Compound, Symmetry, Theory, Remark, Result
BiCaNa, "P-62m, no. 189", r2SCAN+rVV10 shifted to the HSE06 gap, -, refractive index at 589 nm (across c) 4.91; refractive index at 589 nm (along c) 3.90
Zn2NF, I-42d, r2SCAN + spin-orbit coupling, -, valence spin splitting 8 meV; conduction spin splitting 0.00 meV
RbAcRhO3, C2/m, HSE06, -, calculated band gap 0.00 eV
MgO6Ru2, "P-31m, no. 162", r²SCAN, -, mean electron effective mass 2.10 m_e
Ac2K2S6U, "C2/m, no. 12", r2SCAN+rVV10, -, hole mass (along b) 5.2 m_e; hole mass (along a) 7.2 m_e
calcium monocarbide (CaC), "P4/mmm, no. 123", r²SCAN, -, nearest neighbours (C–C) 1.28 Å; nearest neighbours (Ca–C) 2.48 Å
Cu3MnO14V4, "P1, no. 1", r2SCAN+U, -, elastic constant (C11) 93.5 GPa; elastic constant (C12) 56.6 GPa; elastic constant (C13) 62.2 GPa; elastic constant (C22) 92.5 GPa; elastic constant (C23) 66.3 GPa; elastic constant (C33) 149 GPa
As4FeLa2Pd3, "P-4m2, no. 115", r²SCAN, -, field gradient Vzz (La) -0.32 ×10²¹ V/m²; field gradient's asymmetry (La) 0.45; quadrupole coupling size (La) 1.58 MHz; highest NQR line (La) 0.332 MHz; field gradient Vzz (Fe) 0.96 ×10²¹ V/m²; field gradient's asymmetry (Fe) 0.00
Mg2MnN2, "C2/m, no. 12", r²SCAN, -, mean spins with what they induce (Mn) 3.4 μB
As2K2LiLu, "Ibam, no. 72", r2SCAN+rVV10, -, quadrupole coupling size (Li) 0.080 MHz; highest NQR line (Li) 0.041 MHz; field gradient Vzz (Lu) 13.7 ×10²¹ V/m²; field gradient's asymmetry (Lu) 0.75; quadrupole coupling size (Lu) 1158 MHz; highest NQR line (Lu) 233 MHz
I6MnPo, "P-31m, no. 162", r2SCAN+U+rVV10 shifted to the HSE06 gap, -, refractive index at long wavelengths 2.56; electronic permittivity 6.54; refractive index at 589 nm 2.93; birefringence at long wavelengths 0.123; birefringence at 589 nm 0.112; onset of direct absorption at 1 per μm 2.51 eV
LaN2Zr, "R-3m, no. 166", r²SCAN, "metallic, and in good metals electrons carry most of the heat", electronic thermal conductivity by Wiedemann Franz at 300 K 35 W/(m K); bulk over shear modulus 1.61; longitudinal sound speed 6.87 km/s; transverse sound speed 4.00 km/s; mean sound speed 4.44 km/s; Debye temperature 541 K; minimum lattice thermal conductivity 1.4 W/(m K)
Ni3Sc2Si5, "Cmc2_1, no. 36", r²SCAN, -, permittivity at 633 nm (ε1) 12; permittivity at 633 nm (ε2) 25
In2LaPd3, "Pnma, no. 62", r²SCAN, -, field gradient Vzz (La) 3.47 ×10²¹ V/m²; field gradient's asymmetry (La) 0.71; quadrupole coupling size (La) 17.3 MHz; highest NQR line (La) 3.51 MHz
C9H6O7Sr, "P-1, no. 2", r2SCAN+rVV10, -, "electrons per atom (filled shells, H 1s) 0.5; band centre from the valence band top (filled shells, H 1s) -6.12 eV; electrons per atom (filled shells, C 2p) 2.5; band centre from the valence band top (filled shells, C 2p) -4.77 eV; electrons per atom (filled shells, O 2p) 4.8; band centre from the valence band top (filled shells, O 2p) -3.17 eV"
Br2CY2, "P-3m1, no. 164", r2SCAN+rVV10 shifted to the HSE06 gap, -, refractive index at 589 nm (across c) 2.56; refractive index at 589 nm (along c) 2.64
Ag5Ca6Sn, "Immm, no. 71", r²SCAN, -, permittivity at 633 nm (ε1) -7.0; permittivity at 633 nm (ε2) 7.5
Tl2CeBr2Cl4, C2/m, r2SCAN+rVV10, -, formation energy -1.70 eV/atom
CaCo3O12Pd4, "Im-3, no. 204", r2SCAN+U, -, nearest neighbours (Co–O) 1.90 Å; nearest neighbours (Pd–O) 2.02 Å; nearest neighbours (Ca–O) 2.68 Å
Mn2TiO6, C2/m, r2SCAN+U+rVV10, -, mean Bader basin volume (Mn) 6.8 Å³; mean Bader basin volume (Ti) 6.8 Å³; mean Bader basin volume (O) 12.7 Å³
ZrPd5Sb, P4/mmm, r²SCAN, -, colour CIELAB (L*) 83; colour CIELAB (a*) -1; colour CIELAB (b*) 5; colour CIELAB (C*) 5
Ir4Lu5Si10, "P4/mbm, no. 127", r²SCAN, -, mean Bader charge (Lu) 1.68 e; mean Bader charge (Ir) -2.25 e; mean Bader charge (Si) 0.06 e
C6H13NO3, P-1, r2SCAN+rVV10, -, elastic constant (C44) 8.3 GPa; elastic constant (C55) 7.3 GPa; elastic constant (C66) 10.1 GPa; elastic constant (C14) -2.4 GPa; elastic constant (C15) -0.4 GPa; elastic constant (C16) 2.7 GPa
In2NOY6, "Fm-3m, no. 225", r²SCAN, -, states at the Fermi level 0.46 per eV per atom